- m-zirconium dioxide, La$_\text{Zr}$–Ge$_\text{Zr}$ pair, lowest-energy configuration for each charge state: HSE06 (remark: not checked against measurements) change in formation energy at a hydrostatic volume change of -1.5% (charge -1, Fermi level at the valence band top) 169 meV, change in formation energy at a hydrostatic volume change of +1.5% (charge -1, Fermi level at the valence band top) -160 meV, change in formation energy at -2% biaxial strain in the (001) plane (charge -1, Fermi level at the valence band top) 125 meV, change in formation energy at +2% biaxial strain in the (001) plane (charge -1, Fermi level at the valence band top) -166 meV, change in formation energy at -1% strain under uniaxial stress along [100] (charge -1, Fermi level at the valence band top) 80 meV, change in formation energy at +1% strain under uniaxial stress along [100] (charge -1, Fermi level at the valence band top) -83 meV
- gallium(III) nitride, Sn$_\text{Ga}$–Fe$_\text{Ga}$ pair, lowest-energy configuration for each charge state: HSE06 (remark: not checked against measurements) change in formation energy at a hydrostatic volume change of -1.5% (charge 0) 170 meV, change in formation energy at a hydrostatic volume change of +1.5% (charge 0) -166 meV, change in formation energy at -2% biaxial strain in the (001) plane (charge 0) 379 meV, change in formation energy at +2% biaxial strain in the (001) plane (charge 0) -383 meV, change in formation energy at -1% strain under uniaxial stress along [100] in the most favourable orientation (charge 0) 57 meV, change in formation energy at +1% strain under uniaxial stress along [100] in the most favourable orientation (charge 0) -74 meV